formula & space group & system & functional & surface energy γ [J/m2] \\
\hline
BaY$_2$S$_4$(100) & Pnma & - & r2SCAN+rVV10 & 0.79 \\
Ti$_{16}$Ru$_{15}$Te(311) & Fm-3m & - & r²SCAN & 2.51 \\
Sc5CN4 & I4/m & (310) surface & r²SCAN & 1.34 \\
G-phase Ti$_6$Co$_7$Al$_{16}$(111) & - & - & r²SCAN & 1.99 \\